Relaxed structures from a DFT study of Hf on In's site near the interface of amorphous HfO2 on amorphous In3GaZn2O8

They can include metastable forms and reference structures, such as a clean host or a free molecule. Learned potentials proposed many of the starting structures, and made any amorphous part.

A periodic cell (Ga10Hf41In29O160Zn20, net moment 1 μB), relaxed in r2SCAN:
260
Lattice="11 0 0 0 11 0 0 0 26.6804" pbc="T T T"
O 4.347 5.735 0.328
In 1.73 9.247 0.268
O 5.069 0.002 0.506
Ga 0.841 4.079 0.743
O 3.485 8.258 0.724
In 9.629 1.832 0.947
O 10.505 5.384 0.899
Zn 5.064 1.871 1.082
O 0.417 7.769 1.121
O 7.002 5.296 1.427
Zn 6.907 7.386 1.419
O 7.414 9.652 1.472
O 8.857 7.336 1.576
In 9.618 9.383 1.789
O 0.581 2.605 1.904
O 0.705 10.204 1.901
In 1.881 0.951 1.997
O 1.946 5.048 1.981
In 4.865 9.51 1.967
In 3.666 6.504 2.114
Zn 7.221 0.41 2.281
In 8.884 5.257 2.336
O 3.575 2.159 2.423
Ga 0.74 6.45 2.413
O 9.234 0.401 2.466
O 6.429 2.272 2.491
Zn 5.922 4.118 2.466
O 9.149 3.196 2.762
O 5.397 7.609 2.758
O 3.134 10.411 2.946
Zn 3.025 3.797 3.3
O 2.122 7.332 3.311
O 4.6 5.022 3.485
O 5.789 10.709 3.548
O 10.511 5.897 3.664
In 1.543 9.246 3.719
Zn 4.249 0.864 3.841
Zn 7.749 2.436 3.943
O 10.268 9.078 3.889
In 10.996 3.395 3.986
O 7.888 5.618 4.249
O 0.705 1.28 4.259
In 9.958 0.125 4.495
In 5.775 6.581 4.668
In 9.238 7.374 4.661
O 1.861 3.945 4.806
O 8.014 0.695 4.93
O 7.28 8.087 4.93
In 6.645 9.949 5.332
O 3.525 1.367 5.509
O 7.041 3.103 5.658
O 9.79 3.659 5.661
O 3.861 6.941 5.701
O 1.855 9.331 5.788
Ga 8.091 4.65 5.867
In 1.55 1.148 6.221
In 2.624 5.291 6.199
O 6.314 5.489 6.383
O 4.766 9.731 6.383
O 10.639 0.058 6.527
Ga 3.365 8.496 6.548
O 9.906 7.899 6.56
Zn 5.462 3.587 6.805
Ga 4.281 0.441 6.928
In 7.651 1.453 6.909
Zn 0.29 9.179 6.964
O 7.476 10.396 7.233
O 5.594 1.614 7.439
O 3.84 4.262 7.508
O 8.793 5.257 7.52
O 1.033 5.553 7.471
In 10.623 3.996 7.643
O 2.745 0.323 7.921
O 0.832 2.247 7.926
Ga 9.145 7.017 7.937
O 9.023 2.396 8.134
Zn 6.302 6.093 8.158
O 2.865 8.109 8.296
In 10.317 0.596 8.563
O 7.536 7.533 8.745
O 6.39 4.096 8.916
O 0.465 9.761 8.865
Zn 1.478 6.746 8.965
In 7.015 9.606 9.073
Zn 2.139 1.942 9.345
O 10.416 7.022 9.287
Zn 5.446 1.337 9.429
In 2.611 9.81 9.526
In 4.295 4.466 9.562
O 5.052 10.423 9.601
Hf 8.052 3.392 9.739
O 9.005 10.078 9.744
O 7.298 1.479 9.842
O 10.037 4.226 9.793
O 5.264 6.43 9.815
O 3.988 2.448 9.886
O 2.638 5.66 10.239
Ga 10.492 8.809 10.257
O 10.42 1.234 10.519
O 2.298 0.466 10.74
O 1.325 8.035 10.719
Ga 9.825 5.918 10.772
In 7.001 7.039 11.005
O 8.011 5.22 11.091
In 3.748 7.217 11.088
O 1.665 2.977 11.188
O 6.653 9.07 11.178
In 8.543 0.579 11.278
O 9.146 7.647 11.327
In 10.639 3.044 11.642
O 3.559 9.181 11.56
Ga 5.175 10.134 11.569
O 8.513 2.761 11.738
Zn 0.756 0.384 11.853
In 3.561 1.921 11.932
O 4.062 4.078 12.087
In 2.042 4.802 12.119
O 10.771 9.7 12.066
O 5.437 0.899 12.241
O 10.869 5.247 12.173
O 5.384 6.764 12.527
In 1.326 8.356 12.795
Zn 8.058 4.234 12.919
O 8.052 10.707 13.05
In 9.104 8.795 13.097
O 10.795 1.494 13.16
O 2.573 6.6 13.199
Ga 4.98 5.109 13.264
O 2.595 0.993 13.563
O 5.204 9.854 13.672
O 6.403 4.112 13.795
O 1.206 3.919 13.948
O 10.694 7.513 13.873
O 7.711 7.664 14.047
Zn 5.862 8.045 13.982
Hf 6.348 0.428 14.23
Zn 3.377 10.372 14.336
O 9.211 4.595 14.413
Hf 10.98 5.602 14.389
Zn 9.773 0.708 14.709
Hf 1.177 2.022 14.702
O 2.237 8.777 14.671
O 4.311 5.301 14.998
O 5.193 1.943 15.093
Hf 3.136 6.999 15.35
O 8.067 0.438 15.41
O 0.482 10.943 15.38
Zn 8.287 6.722 15.573
O 10.426 2.421 15.671
O 4.897 7.981 15.671
Hf 5.814 3.907 15.776
O 1.489 5.914 15.837
O 2.458 2.391 16.225
O 5.837 10.768 16.176
O 10.001 5.964 16.257
O 3.107 10.733 16.286
O 7.481 2.815 16.375
Hf 9.256 3.87 16.436
O 6.942 5.464 16.382
Hf 1.364 9.741 16.679
Hf 4.336 1.214 16.852
O 7.646 7.96 17.038
Hf 5.813 8.945 17.203
Hf 7.79 0.934 17.333
O 4.652 3.419 17.346
O 2.502 7.841 17.278
O 10.802 8.301 17.375
O 0.142 4.121 17.589
Hf 0.652 6.431 17.667
O 9.484 10.7 17.663
Hf 2.026 3.329 17.916
O 9.241 2.096 18.248
O 8.628 4.662 18.212
O 5.943 1.286 18.314
Hf 9.044 8.821 18.335
Hf 7.078 6.032 18.351
O 5.31 7.399 18.427
O 4.492 9.914 18.522
O 7.227 10.039 18.519
O 1.293 10.679 18.473
O 3.362 1.886 18.674
O 2.193 5.196 18.716
O 0.895 2.146 19.12
Hf 10.488 0.576 19.234
O 5.98 4.827 19.345
Hf 5.241 3.009 19.447
Hf 10.056 3.69 19.435
Hf 3.606 8.159 19.374
O 10.683 5.882 19.5
O 8.348 7.201 19.487
O 1.491 7.727 19.733
O 10.014 9.495 19.997
Hf 5.905 10.71 20.041
Hf 2.505 0.679 20.093
O 6.833 2.448 20.499
Hf 1.532 5.787 20.645
O 4.522 1.047 20.725
O 9.828 1.952 20.706
O 8.716 4.511 20.726
O 3.628 6.59 20.657
O 2.723 9.713 20.732
O 5.09 9.046 20.908
O 0.64 0.189 21.005
O 0.492 4.002 21.034
O 4.281 3.697 21.133
Hf 9.299 6.355 21.143
Hf 0.707 9.08 21.194
O 7.341 10.668 21.384
O 2.3 1.931 21.714
O 0.108 6.986 21.877
Hf 7.499 3.486 21.996
Hf 0.317 2.148 22.089
O 8.034 7.617 22.088
Hf 4.403 5.498 22.217
O 6.416 5.202 22.381
O 2.264 5.641 22.536
Hf 3.913 9.134 22.595
Hf 4.154 2.153 22.652
Hf 8.216 9.531 22.663
O 1.97 8.565 22.818
O 10.232 9.4 22.792
O 4.195 0.034 23.109
O 8.864 5.369 23.077
O 6.195 2.359 23.244
O 8.911 2.611 23.271
O 4.813 7.366 23.271
O 4.04 4.056 23.62
O 0.608 0.675 23.722
O 0.447 3.256 23.811
Hf 7.264 6.589 23.805
Hf 1.358 6.87 23.832
O 8.626 10.922 24.245
O 7.282 8.651 24.259
Hf 9.733 4.205 24.542
O 3.22 1.839 24.553
Hf 7.531 1.701 24.675
Hf 10.515 10.246 24.693
O 6.138 0.186 24.912
O 10.938 5.907 24.9
O 3.756 9.196 24.852
O 5.763 5.787 24.998
O 2.81 6.302 25.049
O 0.592 8.5 25.238
Hf 4.13 0.119 25.26
Hf 1.181 1.89 25.272
O 8.047 3.51 25.481
O 8.412 6.263 25.487
Hf 3.869 4.308 25.595
Hf 4.494 7.377 25.597
Hf 7.286 9.892 26.076
O 10.849 0.562 26.198
O 10.605 3.118 26.188
O 9.293 9.146 26.212
O 5.3 3.133 26.338
O 2.175 3.51 26.279
Zn 6.763 4.677 26.307
Hf 10.037 7.107 26.354
O 2.389 0.31 26.501
O 6.057 8.279 26.544
O 7.936 0.959 26.628

A periodic cell (Ga10Hf41In29O160Zn20, charge +1), relaxed in r2SCAN:
260
Lattice="11 0 0 0 11 0 0 0 26.6804" pbc="T T T"
O 4.349 5.745 0.336
In 1.723 9.249 0.261
O 5.059 0.018 0.522
Ga 0.844 4.082 0.746
O 3.474 8.265 0.736
In 9.634 1.834 0.947
O 10.513 5.394 0.918
Zn 5.052 1.884 1.081
O 0.403 7.788 1.136
O 7.005 5.304 1.432
Zn 6.905 7.392 1.423
O 7.413 9.652 1.479
O 8.853 7.341 1.606
In 9.612 9.392 1.787
O 0.59 2.612 1.923
O 0.7 10.219 1.905
In 1.892 0.954 1.967
O 1.946 5.056 1.984
In 4.864 9.512 1.962
In 3.656 6.516 2.115
Zn 7.207 0.432 2.228
In 8.882 5.256 2.34
O 3.571 2.163 2.432
Zn 5.908 4.128 2.446
Ga 0.73 6.452 2.411
O 9.226 0.409 2.472
O 6.424 2.287 2.494
O 9.151 3.198 2.775
O 5.388 7.614 2.769
O 3.128 10.416 2.945
Zn 3.02 3.807 3.29
O 2.109 7.335 3.316
O 4.598 5.028 3.485
O 5.786 10.725 3.539
O 10.505 5.908 3.671
In 1.532 9.251 3.696
Zn 4.236 0.861 3.846
Zn 7.738 2.433 3.943
O 10.259 9.092 3.893
In 0 3.388 3.988
O 0.689 1.279 4.278
O 7.889 5.622 4.255
In 9.943 0.134 4.492
In 9.228 7.379 4.643
In 5.771 6.582 4.665
O 1.859 3.962 4.794
O 8.005 0.697 4.936
O 7.275 8.095 4.918
In 6.632 9.955 5.313
O 3.508 1.354 5.515
O 7.042 3.102 5.664
O 9.792 3.652 5.655
O 3.846 6.944 5.688
O 1.834 9.354 5.765
Ga 8.091 4.647 5.865
In 1.541 1.095 6.226
In 2.623 5.29 6.2
O 6.31 5.495 6.378
O 4.751 9.73 6.355
O 10.612 0.039 6.523
O 9.898 7.879 6.545
Ga 3.344 8.505 6.523
Zn 5.468 3.588 6.822
Ga 4.274 0.433 6.934
In 7.639 1.444 6.916
Zn 0.274 9.163 6.957
O 7.453 10.386 7.217
O 5.585 1.609 7.432
O 3.844 4.274 7.506
O 8.791 5.244 7.514
O 1.029 5.538 7.465
In 10.622 3.98 7.638
O 2.736 0.294 7.917
O 0.828 2.225 7.913
Ga 9.136 7.004 7.928
O 9.024 2.383 8.121
Zn 6.287 6.088 8.159
O 2.828 8.108 8.256
In 10.31 0.586 8.563
O 7.529 7.527 8.729
O 0.449 9.752 8.848
O 6.383 4.086 8.902
Zn 1.472 6.735 8.963
In 7.009 9.598 9.065
Zn 2.124 1.928 9.345
O 10.409 7.013 9.274
Zn 5.443 1.331 9.436
In 2.594 9.784 9.527
In 4.288 4.458 9.57
O 5.054 10.417 9.579
Hf 8.051 3.387 9.729
O 8.997 10.074 9.728
O 7.301 1.467 9.817
O 10.035 4.215 9.778
O 5.258 6.42 9.817
O 3.977 2.438 9.87
O 2.63 5.658 10.232
Ga 10.48 8.802 10.248
O 10.414 1.227 10.514
O 2.286 0.451 10.729
O 1.313 8.04 10.702
Ga 9.819 5.909 10.761
In 6.998 7.032 11.004
O 8.007 5.212 11.074
In 3.75 7.191 11.121
O 1.658 2.967 11.173
O 6.649 9.061 11.162
In 8.536 0.574 11.272
O 9.14 7.642 11.315
O 3.561 9.167 11.527
In 10.632 3.035 11.644
Ga 5.171 10.125 11.557
O 8.502 2.756 11.722
Zn 0.752 0.378 11.858
In 3.552 1.911 11.922
O 4.061 4.076 12.065
In 2.034 4.79 12.112
O 10.76 9.694 12.054
O 5.428 0.892 12.218
O 10.861 5.236 12.159
O 5.396 6.753 12.529
In 1.314 8.345 12.784
Zn 8.048 4.221 12.914
O 8.04 10.698 13.037
In 9.099 8.79 13.091
O 10.782 1.488 13.156
O 2.588 6.6 13.16
Ga 4.975 5.096 13.26
O 2.582 0.984 13.548
O 5.194 9.848 13.655
O 6.394 4.094 13.787
O 1.198 3.91 13.933
O 10.687 7.498 13.855
O 7.708 7.661 14.041
Zn 5.86 8.043 13.985
Hf 6.34 0.422 14.228
Zn 3.369 10.367 14.333
O 9.202 4.58 14.405
Hf 10.966 5.589 14.383
Zn 9.767 0.705 14.714
Hf 1.171 2.012 14.703
O 2.233 8.768 14.65
O 4.303 5.298 14.989
O 5.183 1.935 15.085
Hf 3.13 7.001 15.347
O 8.058 0.429 15.403
O 0.478 10.938 15.374
Zn 8.276 6.721 15.574
O 10.422 2.418 15.669
O 4.891 7.978 15.669
Hf 5.807 3.9 15.772
O 1.479 5.912 15.819
O 2.451 2.387 16.221
O 9.991 5.956 16.247
O 5.827 10.761 16.169
O 3.098 10.726 16.28
O 7.473 2.807 16.37
Hf 9.246 3.864 16.437
O 6.937 5.456 16.378
Hf 1.355 9.737 16.683
Hf 4.328 1.207 16.849
O 7.639 7.956 17.038
Hf 5.806 8.942 17.204
Hf 7.784 0.929 17.331
O 4.648 3.412 17.342
O 2.49 7.837 17.265
O 10.793 8.294 17.373
O 0.135 4.12 17.586
Hf 0.644 6.423 17.657
O 9.479 10.696 17.661
Hf 2.018 3.326 17.913
O 9.234 2.094 18.245
O 8.622 4.66 18.213
O 5.937 1.281 18.311
Hf 7.069 6.029 18.35
Hf 9.038 8.818 18.336
O 5.301 7.395 18.426
O 4.485 9.912 18.522
O 7.22 10.037 18.518
O 1.286 10.677 18.473
O 3.355 1.883 18.672
O 2.185 5.194 18.712
O 0.888 2.146 19.121
Hf 10.48 0.575 19.234
O 5.975 4.821 19.346
Hf 5.234 3.003 19.444
Hf 10.049 3.691 19.435
Hf 3.605 8.159 19.381
O 10.678 5.884 19.499
O 8.338 7.199 19.488
O 1.492 7.729 19.736
O 10.01 9.492 19.997
Hf 5.9 10.709 20.04
Hf 2.498 0.679 20.093
O 6.826 2.438 20.501
Hf 1.528 5.788 20.642
O 4.515 1.045 20.727
O 9.82 1.954 20.707
O 8.713 4.512 20.734
O 3.625 6.584 20.658
O 2.716 9.715 20.739
O 5.08 9.043 20.908
O 0.632 0.192 21.006
O 0.488 4.001 21.035
O 4.282 3.694 21.139
Hf 9.293 6.358 21.141
Hf 0.702 9.08 21.194
O 7.331 10.664 21.389
O 2.296 1.93 21.718
O 0.103 6.987 21.879
Hf 7.491 3.48 21.992
Hf 0.313 2.151 22.084
O 8.028 7.62 22.094
Hf 4.399 5.495 22.217
O 6.414 5.201 22.387
O 2.26 5.639 22.538
Hf 3.905 9.136 22.596
Hf 4.149 2.152 22.652
Hf 8.207 9.532 22.669
O 1.962 8.566 22.826
O 10.222 9.405 22.798
O 4.199 0.033 23.116
O 8.864 5.376 23.088
O 6.191 2.359 23.256
O 8.899 2.614 23.279
O 4.802 7.37 23.278
O 4.036 4.056 23.626
O 0.604 0.675 23.725
O 0.439 3.255 23.816
Hf 7.263 6.588 23.805
Hf 1.354 6.867 23.829
O 7.276 8.649 24.271
O 8.616 10.921 24.263
Hf 9.728 4.207 24.543
O 3.214 1.836 24.558
Hf 7.524 1.708 24.684
Hf 10.511 10.251 24.692
O 6.135 0.189 24.929
O 10.935 5.909 24.911
O 3.742 9.2 24.865
O 5.76 5.793 25.003
O 2.805 6.303 25.059
O 0.584 8.502 25.245
Hf 4.129 0.121 25.262
Hf 1.178 1.897 25.267
O 8.055 3.507 25.502
O 8.405 6.268 25.504
Hf 3.867 4.317 25.598
Hf 4.489 7.382 25.594
Hf 7.286 9.887 26.076
O 10.847 0.57 26.203
O 10.61 3.128 26.204
O 9.292 9.148 26.225
O 2.181 3.504 26.292
Zn 6.77 4.69 26.305
O 5.302 3.149 26.351
Hf 10.035 7.109 26.358
O 2.386 0.311 26.512
O 6.041 8.292 26.563
O 7.928 0.961 26.654

A periodic cell (Ga10Hf41In29O160Zn20, charge +1), relaxed in HSE06:
260
Lattice="11 0 0 0 11 0 0 0 26.6804" pbc="T T T"
O 4.349 5.794 0.336
In 1.723 9.248 0.264
O 5.046 0.042 0.543
O 3.482 8.299 0.731
Ga 0.842 4.08 0.758
In 9.656 1.825 0.95
O 10.52 5.401 0.927
Zn 5.057 1.898 1.111
O 0.415 7.794 1.128
O 7.04 5.322 1.434
Zn 6.911 7.409 1.424
O 7.434 9.673 1.472
O 8.866 7.363 1.591
In 9.617 9.407 1.788
In 1.919 0.949 1.922
O 0.613 2.594 1.924
O 0.704 10.225 1.903
O 1.951 5.074 1.972
In 4.857 9.532 1.965
In 3.664 6.544 2.112
Zn 7.212 0.433 2.256
Zn 5.924 4.147 2.421
In 8.903 5.274 2.354
Ga 0.737 6.463 2.406
O 9.236 0.422 2.478
O 3.566 2.161 2.454
O 6.449 2.304 2.504
O 9.189 3.22 2.79
O 5.387 7.64 2.768
O 3.116 10.421 2.939
Zn 3.025 3.834 3.27
O 2.117 7.362 3.287
O 4.612 5.052 3.457
O 5.773 10.726 3.551
O 10.499 5.972 3.663
In 1.527 9.26 3.687
Zn 4.205 0.853 3.867
Zn 7.762 2.45 3.949
O 10.253 9.112 3.892
In 0.016 3.363 4.008
O 0.656 1.292 4.335
O 7.905 5.636 4.264
In 9.936 0.134 4.504
In 9.222 7.401 4.643
In 5.769 6.588 4.662
O 1.859 4.008 4.768
O 8.005 0.693 4.934
O 7.267 8.105 4.902
In 6.618 9.951 5.316
O 3.477 1.318 5.544
O 7.07 3.107 5.677
O 9.815 3.685 5.662
O 3.835 6.936 5.688
O 1.821 9.346 5.75
Ga 8.105 4.656 5.867
In 2.621 5.282 6.207
In 1.527 1.047 6.256
O 6.32 5.508 6.364
O 4.739 9.723 6.35
O 10.597 0.018 6.539
O 9.893 7.851 6.546
Ga 3.331 8.501 6.514
Zn 5.494 3.595 6.841
In 7.633 1.436 6.908
Ga 4.269 0.416 6.956
Zn 0.262 9.149 6.957
O 7.432 10.388 7.21
O 5.584 1.602 7.418
O 3.863 4.298 7.503
O 8.786 5.226 7.532
O 1.042 5.502 7.483
In 10.627 3.962 7.641
O 2.735 0.264 7.94
O 0.822 2.201 7.917
Ga 9.142 6.982 7.935
O 9.02 2.358 8.114
Zn 6.292 6.08 8.155
O 2.797 8.113 8.24
In 10.3 0.576 8.572
O 7.534 7.523 8.72
O 6.383 4.081 8.894
O 0.426 9.743 8.856
Zn 1.48 6.719 8.972
In 7.027 9.588 9.06
O 10.408 7.001 9.281
Zn 5.456 1.345 9.43
Zn 2.127 1.904 9.354
In 2.556 9.755 9.541
In 4.284 4.456 9.56
O 5.117 10.43 9.565
Hf 8.062 3.395 9.719
O 8.987 10.081 9.737
O 7.308 1.497 9.84
O 10.043 4.202 9.772
O 5.259 6.4 9.821
O 3.98 2.445 9.873
O 2.648 5.658 10.249
Ga 10.471 8.795 10.258
O 10.411 1.214 10.518
O 2.289 0.43 10.738
O 1.3 8.048 10.71
Ga 9.822 5.897 10.761
In 6.996 7.015 10.984
O 8.013 5.212 11.063
In 3.774 7.166 11.15
O 1.661 2.958 11.172
O 6.649 9.029 11.153
In 8.533 0.588 11.272
O 9.139 7.632 11.31
O 3.595 9.145 11.461
Ga 5.187 10.118 11.527
In 10.646 3.022 11.634
O 8.531 2.767 11.715
Zn 0.747 0.366 11.863
In 3.556 1.901 11.916
O 4.053 4.059 12.085
In 2.041 4.772 12.111
O 10.868 5.216 12.148
O 10.755 9.679 12.066
O 5.419 0.877 12.211
O 5.415 6.727 12.533
In 1.287 8.307 12.784
Zn 8.046 4.203 12.919
O 8.032 10.695 13.016
O 2.602 6.593 13.136
In 9.086 8.784 13.071
O 10.799 1.493 13.16
Ga 4.97 5.08 13.27
O 2.598 0.993 13.545
O 5.193 9.846 13.649
O 6.391 4.083 13.791
O 10.672 7.472 13.837
O 1.209 3.908 13.924
Zn 5.862 8.041 13.978
O 7.718 7.707 14.079
Hf 6.344 0.411 14.221
Zn 3.367 10.364 14.33
O 9.199 4.576 14.408
Hf 10.963 5.568 14.372
O 2.231 8.761 14.617
Zn 9.788 0.722 14.741
Hf 1.189 2.009 14.7
O 4.314 5.3 14.996
O 5.202 1.926 15.093
Hf 3.126 7.005 15.341
O 8.063 0.44 15.391
O 0.5 10.95 15.389
Zn 8.284 6.728 15.584
O 10.444 2.438 15.666
O 4.888 7.977 15.669
Hf 5.819 3.898 15.778
O 1.479 5.904 15.797
O 2.462 2.383 16.227
O 10.003 5.949 16.239
O 5.845 10.761 16.176
O 3.113 10.719 16.282
O 7.483 2.806 16.38
Hf 9.253 3.864 16.445
O 6.953 5.449 16.386
Hf 1.37 9.738 16.697
Hf 4.339 1.211 16.852
O 7.641 7.946 17.063
O 2.458 7.834 17.225
Hf 5.809 8.937 17.204
Hf 7.787 0.926 17.324
O 4.666 3.393 17.341
O 10.79 8.293 17.383
O 0.142 4.124 17.592
Hf 0.647 6.419 17.634
O 9.473 10.7 17.673
Hf 2.021 3.326 17.912
O 9.247 2.098 18.239
O 8.641 4.67 18.217
O 5.947 1.276 18.323
Hf 7.084 6.029 18.355
O 5.311 7.398 18.434
Hf 9.042 8.821 18.351
O 4.498 9.905 18.528
O 7.22 10.034 18.517
O 1.29 10.684 18.478
O 3.365 1.895 18.678
O 2.186 5.197 18.701
O 0.9 2.15 19.124
Hf 10.489 0.583 19.234
O 5.984 4.813 19.328
Hf 10.06 3.697 19.437
Hf 3.649 8.164 19.434
Hf 5.246 3.001 19.454
O 10.699 5.9 19.501
O 8.35 7.201 19.501
O 1.537 7.746 19.759
O 10.027 9.503 19.999
Hf 5.899 10.708 20.033
Hf 2.502 0.695 20.1
O 6.832 2.447 20.516
Hf 1.544 5.801 20.635
O 4.52 1.046 20.729
O 9.837 1.964 20.702
O 8.723 4.518 20.734
O 3.644 6.559 20.663
O 2.725 9.74 20.761
O 5.068 9.033 20.91
O 0.64 0.207 21.004
O 0.496 4.012 21.031
Hf 9.313 6.358 21.141
O 4.313 3.696 21.161
Hf 0.717 9.093 21.197
O 7.322 10.637 21.385
O 2.308 1.941 21.724
O 0.121 6.998 21.878
Hf 7.496 3.497 22
Hf 0.325 2.166 22.08
O 8.056 7.619 22.105
Hf 4.403 5.498 22.244
O 6.422 5.218 22.398
O 2.266 5.647 22.537
Hf 3.907 9.155 22.616
Hf 4.164 2.159 22.663
Hf 8.222 9.532 22.669
O 1.972 8.575 22.832
O 10.237 9.414 22.8
O 4.222 0.049 23.131
O 8.873 5.373 23.082
O 6.205 2.368 23.266
O 8.904 2.627 23.281
O 4.801 7.386 23.28
O 4.046 4.056 23.648
O 0.607 0.691 23.722
O 0.434 3.263 23.82
Hf 7.281 6.593 23.806
Hf 1.362 6.875 23.825
O 7.298 8.652 24.27
O 8.629 10.919 24.256
O 3.22 1.834 24.57
Hf 9.727 4.225 24.554
Hf 7.549 1.711 24.677
Hf 10.528 10.26 24.688
O 10.948 5.922 24.915
O 3.755 9.218 24.858
O 6.15 0.204 24.953
O 5.77 5.819 25.008
O 2.822 6.319 25.051
O 0.6 8.517 25.246
Hf 4.142 0.132 25.274
Hf 1.182 1.916 25.257
O 8.05 3.514 25.489
O 8.431 6.255 25.492
Hf 3.857 4.356 25.614
Hf 4.503 7.407 25.595
Hf 7.315 9.899 26.073
O 10.863 0.584 26.193
O 10.607 3.135 26.215
O 9.316 9.158 26.224
O 2.175 3.52 26.289
Zn 6.777 4.702 26.307
O 5.274 3.215 26.425
Hf 10.044 7.118 26.367
O 2.389 0.302 26.513
O 7.965 0.971 26.639
O 6.054 8.319 26.56
